Calculated properties

crystal & space group & system & theory & remark & result \\
\hline
rhodium metal & No. 225 & non-close-packed step running along [11-2] on the (111) surface, vicinal model: unreconstructed (354), single-height steps, terrace width = 10.7 Å & PBEsol & such dipoles came out smaller than the few measured ones & dipole moment per step-edge period μ$_{step}$ (positive for a work function decrease) 0.369 D \\
gaseous MgI⁻ & - & singlet, anion of: magnesium monoiodide & ωB97X-D3(BJ) & - & distance between Mg and I 2.782 angstrom \\
O2 adsorbed on bare amorphous InGaZnO4 & - & coverage 0.86 per nm², intact & HSE06-D3//r2SCAN+rVV10 & not checked against measurements; one small patch, and a learned potential made the glass & adsorbate binding energy E$_b$ (more negative = stronger binding) -0.17 eV \\
N on O's site in amorphous In-Ga-Zn oxide (In:Ga:Zn = 3:2:1) & - & at an O site originally bonded to Ga at 1.85 Å, Ga at 1.97 Å, In at 2.25 Å, In at 2.63 Å, Fermi level at the conduction band minimum, against ½N2 and ½O2 & HSE06 (relaxed in HSE06) & a learned potential made the glass; not checked against measurements, and a related check on crystals missed; one site in one model & formation energy in charge state +1 5.88 eV; formation energy in charge state 0 4.59 eV \\
bixbyite In2O3 & Ia-3 & Ni on In's site, charge 0, spin 1/2, on the In site with 6 O at a mean 2.18 Å, about Ci symmetry, nucleus: Ni with 6 O at 1.96 to 2.18 Å, part of the defect and with the most spin & r2SCAN on HSE06 geometries & - & spin density integrated over the atom's Voronoi cell 0.947 electrons \\
amorphous Ga-Zn oxide (Ga:Zn = 1:1) & - & O atom (bonded to 2 Ga and 2 Zn at 1.90 to 2.35 Å), defect-free, quenched sample 1 & r2SCAN & such values missed their lab check; a learned potential made the glass & C_Q(¹⁷O) -3.79 MHz; η (EFG) 0.48 \\
the reaction IrCp(CO)2* + O* → IrCp(CO)* + CO2* on Ir(111) & - & - & RPBE//rev-vdW-DF2 & only an estimate, as no saddle converged & barrier height from the separately adsorbed reactants 0.49 eV \\
Gd-doped, O-deficient tetragonal ZrO$_2$ (P42/nmc) with Gd on 6.25% of cation sites and compensating vacancies on 1.56% of O sites & - & ε$_{xx}$ = ε$_{yy}$ = +2% referred to the polar phase's (001) plane, this phase's own lowest-energy orientation, one SQS realization, Zr$_{30}$Gd$_2$O$_{63}$ & LDA & the same calculation in r2SCAN+rVV10 missed its lab check; the tetragonal cell is distorted, and is tetragonal only on average; functionals disagree widely & orientationally averaged static dielectric constant, clamped cell 52.0; static ε$_{zz}$ at fixed strain, z along the film normal and the fourfold axis normal to z 38.4; smallest principal component of the clamped static dielectric tensor 19.6; middle eigenvalue of the static dielectric tensor at fixed strain 31.7; largest principal static relative permittivity ε^S 104.6 \\
[Fe(C$_2$H$_5$NO$_2$)(OH)(H$_2$O)$_4$]²⁺(aq) & - & octahedral, sextet, ligand bound by 1 carboxyl O, protonated at amine N; ligand, in any protonation state: glycinate & ωB97M-V/SMD//B3LYP-D4 with no outer waters & - & HOMO level -10.878 eV; LUMO energy (may be a diffuse state) -1.366 eV; implicit solvation energy -926.6 kJ/mol; μ about the COM 17.94 D \\
pristine (0001) facet of α-phase Al$_2$O$_3$ & - & surface Al atom (bonded to 3 O, and to C of the adsorbate; 0.4 Å above the adsorbate-free surface's top heavy atom) beside intact adsorbed GaEt3, surface concentration Γ = 0.73 nm⁻² & PBEsol ΔSCF on r2SCAN+rVV10 geometries & its lab check passed, but had no case like this; at best metastable, as a reacted form is lower & Al 2p3/2 relative binding energy (substrate line set to zero) -0.23 eV \\
a-In-Ga-O (cation ratio In:Ga = 3:1) & - & In atom (bonded to 6 O; to 7 O without the defect; 3.25 Å from the defect) at an O vacancy holding one H (charge -1; as H on metal; the missing O was bonded to 2 In and 1 Ga; nearest metals In at 2.0 Å, In at 2.0 Å, In at 3.4 Å, In at 3.4 Å and In at 3.5 Å) & r2SCAN & such values missed their lab check, which had only other elements; a learned potential made the glass; metals trap two of the electrons, and in HSE06 such forms are almost never as stable as charge +1 & ¹¹⁵In quadrupolar coupling constant C_Q 158 MHz; η (EFG) 0.54 \\
fluorine-doped silicate glass (SiOF) with 7 at% F (Si$_{36}$F$_8$O$_{68}$ supercell) & - & one N2 molecule, at the transition state in the bottleneck of one simulation cell, within a ring of 11 Si and 11 O, centered 2.09 Å from the nearest atom of the unperturbed glass, shortest contact N···O 2.66 Å & r2SCAN+rVV10 & the glass is a bond-switching model & maximum guest harmonic frequency in the frozen-host approximation 2490 cm-1; 2nd highest guest harmonic frequency in the frozen-host approximation 250 cm-1; 3rd highest guest harmonic frequency in the frozen-host approximation 220 cm-1; 4th highest harmonic eigenfrequency of the guest with the glass immobilised 140 cm-1; 5th highest harmonic eigenfrequency of the guest with the glass immobilised 100 cm-1 \\